First-principles data

r²SCAN+rVV10 run on R-3m Bi4Se3(0001) on R3m MoS2(0001) (remark: this method failed a lab check: work of separation) finished: work of separation = 0.303 J/m²